Q: What does EAM (force field) give for hcp Mg [P63/mmc] (+1% biaxial strain in the (0001) plane) (remark: without LO-TO splitting)?
A: The ω_max(Γ) is 322 cm-1.
Measurements on unstrained Mg (hcp, P63/mmc) find a highest zone-centre phonon of 7.23 THz (290 K, Γ3+ mode, from force-constant fit to measured phonon data).

Q: What does PBEsol give for Sn₂TiIn₃O₆ [C2/m] (C2/m configuration, 67% heteroatomic pairs)?
A: The average volume per atom is 15.1 A^3/atom.

Q: What does r2SCAN+rVV10 give for AgCo₂Hf₂ [P4/mbm] (remark: doubtful: the k-mesh, or the interpolation on it, may be too coarse)?
A: The D(E) averaged from about 0.2 eV below to about 0.2 eV above EF is 0.674 states/eV per atom.

Task: estimate the PBEsol result for Cd₃Mg₃S₄Se₂ [P3m1] (remark: without LO-TO splitting).
Answer: ω_max(Γ) 365 cm-1